First-principles data

At the r2SCAN+U+rVV10 level, (NH4)2V(NH3)Cl5 (space group Pnma) shows a nearest neighbours (N–H) of 1.02 Å, a nearest neighbours (V–N) of 2.11 Å, a nearest neighbours (H–Cl) of 2.24 Å and a nearest neighbours (V–Cl) of 2.34 Å.
According to r²SCAN, Ag2AuGe (space group C2/c) has a nearest neighbours (Au–Ge) of 2.57 Å and a nearest neighbours (Ag–Ge) of 2.80 Å.
At the r2SCAN+U level, EuMo(PO4)2 (space group P-1) shows a nearest neighbours (P–O) of 1.51 Å, a nearest neighbours (Mo–O) of 2.02 Å and a nearest neighbours (Eu–O) of 2.45 Å.
According to r²SCAN, Li2MgPd2Sn2 intermetallic (space group R-3m) has a nearest neighbours (Li–Pd) of 2.66 Å, a nearest neighbours (Pd–Sn) of 2.72 Å and a nearest neighbours (Mg–Pd) of 2.83 Å.
According to r²SCAN, Sr3Pt3Zn2 (space group Cmcm) has a nearest neighbours (Pt–Zn) of 2.59 Å and a nearest neighbours (Sr–Pt) of 3.07 Å.
According to r²SCAN, Mg2In3VS8 (space group R-3m) has a nearest neighbours (Mg–S) of 2.44 Å, a nearest neighbours (V–S) of 2.49 Å and a nearest neighbours (In–S) of 2.59 Å.
At the r²SCAN level, ScMgAl2 intermetallic (space group P4/mmm) shows a nearest neighbours (Mg–Al) of 2.97 Å and a nearest neighbours (Sc–Al) of 2.97 Å.
At the r²SCAN level, Sc2ZrNi9 intermetallic (space group R-3m) shows a nearest neighbours (Ni–Ni) of 2.36 Å, a nearest neighbours (Sc–Ni) of 2.72 Å and a nearest neighbours (Zr–Ni) of 2.75 Å.